First-principles data

hybrid DFT (HSE06) predicts that model 2 of the a-SiO2/a-InGaZnO4 interface with a nearby oxygen vacancy (a-InGaZnO4 side, 5.5 Å from interface 2, local coordination 3 Ga + 1 In) (remark: one site in one model; one charge is only metastable; the glass itself may hold the carrier; not converged with the cell's size; this method missed its lab check) has a (+1/0) charge transition level above the a-InGaZnO4 VBM of 2.78 eV, a depth of the (+1/0) defect level below the conduction band edge of amorphous InGaZnO4 of -0.16 eV, a (+1/0) charge transition level above the a-SiO2 VBM of 3.53 eV and a depth of the (+1/0) defect level below the conduction band edge of amorphous SiO2 of 3.94 eV. optB88-vdW//rev-vdW-DF2 predicts that AlF3(a) → AlF2(a) + F(a) on IrAl(110)-Al/Ir (remark: this method puts whole depositions too far uphill) has an energy change of the surface reaction, each species adsorbed on its own of 0.69 eV. CCSD(T)//PBE0-D3(BJ) predicts that the gas-phase reaction LaCl3(CO) → LaCl3 + CO (remark: not checked against measurements) has a BDE_298 of 44.7 kJ mol⁻¹. HSE06//r2SCAN+rVV10 gives α-quartz SiO2(0001) with initially 9.7 Q2 silanols (OH groups) per nm², after 4.2 HF per nm² have adsorbed (1.44 nm² slab cell) (remark: a rebuilt layer, which a real surface needn't reach) a vacuum-level shift ΔE_vac from the unmodified surface, with the slab-interior potential as reference of -0.47 eV. HSE06 on r2SCAN+rVV10 geometries predicts that TiO2 (α-PbO2 prototype, 8 f.u.) with 2 In-for-Ti and 1 Mo-for-Ti substitutions (stress-free P1 structure, lowest-energy arrangement identified) (remark: not checked against measurements; the α-PbO2-type cell's phonons weren't tested) has a calculated energy band gap of 3.73 eV. r2SCAN+rVV10 gives a freestanding (100)-oriented antipolar Pbca HfO2 thin film with a thickness of 6 cation layers (orientation given for a 10.0 × 5.2 × 5.0 Å bulk cell, 2×1 slab cell, adsorbate-free) (remark: not checked against measurements) an avg. cation Bader charge, cation layer no. 1 from surface, avg. of both faces of 2.57 e, an avg. cation Bader charge, cation layer no. 2 from surface, avg. of both faces of 2.65 e and an avg. cation Bader charge, cation layer no. 3 from surface, avg. of both faces of 2.66 e. harmonic transition-state theory on RPBE//rev-vdW-DF2 gives the reaction CuCl* → Cu* + Cl* on Al-terminated θ-CuAl2(001) precovered with 21.9 Cu per nm² (slab cell with a surface area of 1.46 nm²) (remark: the surface itself rearranges; the layer rearranges into a lower form than its reference; the layer has a lower arrangement that the search missed; the layer is metastable; no saddle was found on the path; may be too fast, as any rise to the separated fragments isn't counted; a reactant or product has no intact minimum) a log₁₀(k_−1/s⁻¹), reverse step, per site with θ = 1 for each reacting adsorbate, T = 300 °C of 10.5. r2SCAN+rVV10 gives the etch step F(g) → F (on its neighbour Si), with the surface's Si-Si parted (the first reaction of F• near the Ge-Si dimer bond of (*Ge)2(*SiF)GeF) on Si0.5Ge0.5(100)-(2×1) with one F per dimer atom (1.22 nm² slab cell) (remark: this method missed its lab check on barriers; a barrierless path may exist; a lower path may exist; another bond may react more easily; its electronic state is in doubt; one random arrangement of the alloy; semilocal DFT tends to lower or remove radicals' barriers; the etchant has already bound at the start; the saddle may be that of another motion) an E_TS − E_IS of 0.28 eV and a transition-state energy relative to the separated reactants of -2.84 eV. r2SCAN+rVV10 gives wurtzite GaN with Ca on 6.25% of the cation sites and compensating vacancies on 2.08% of the N sites (zero external stress, random alloy modelled by one Ga45Ca3N47 SQS) a crystal volume per cation-sublattice site of 23.31 Å³, a c/a of 1.620 and an average internal structural parameter u of 0.3799. HSE06 on r2SCAN geometries gives an O atom (bonded to 2 Ga and 2 Zn; to 2 Ga and 1 Zn without the defect; 3.19 Å from the defect) at an O vacancy (charge 0; the missing O was bonded to 1 In and 2 Ga; nearest metals Ga at 1.6 Å, In at 1.7 Å, Ga at 2.5 Å, Zn at 3.0 Å and Ga at 3.5 Å) in amorphous InGaZnO4 of low density (5.53 g/cm³) (remark: such values missed their lab check; a learned potential made the glass) a ¹⁷O NMR quadrupolar coupling parameter C_Q of 3.95 MHz. r2SCAN+rVV10 predicts that layered hexagonal (held flat) Al0.75Sc0.25N with Zn on 18.8% of the cation sites and compensating vacancies on 6.25% of the N sites (stress-free, one quasi-random Al27Sc12Zn9N45 cell) (remark: not checked against measurements) has an a of 3.438 Å and a c lattice parameter of 4.281 Å. PBEsol + defect scattering theory predicts that Sn on W's site in W [Im-3m] (remark: spin-orbit coupling would change it) has a dρ_0/dc (c → 0) of 7.96 μΩ cm per at.%. r2SCAN+rVV10 predicts that BuOH adsorbed on hydroxylated α-Al2O3(0001), with 15.3 bridging OH per nm² (associative (non-dissociative) adsorption at 0.73 nm⁻²) has a net atoms-in-molecules (Bader) charge on the adsorbate of -0.02 e and a shift in the local vacuum level above the surface upon adsorption of -0.02 eV. r2SCAN-D4//ωB97X-D3(BJ) gives the gas-phase dissociative electron attachment e⁻ + ZrCpMe → ZrCp + CH3⁻ (remark: not checked against measurements; a ground state's spin is unsure) a reaction threshold energy from thermochemistry at 0 K of 2.96 eV. r2SCAN-D4//ωB97X-D3(BJ) gives the gas-phase dissociative electron attachment e⁻ + Te(vinyl) → Te⁻ + C2H3 (remark: not checked against measurements) a reaction threshold energy from thermochemistry at 0 K of 0.64 eV. RPBE on r2SCAN geometries predicts that solute Cu atoms in Rh [Fm-3m] (remark: the same calculation in r2SCAN missed its lab check on differences between solutes) has an activation energy for vacancy-mediated diffusion at equilibrium, referenced to the most stable site of 3.26 eV.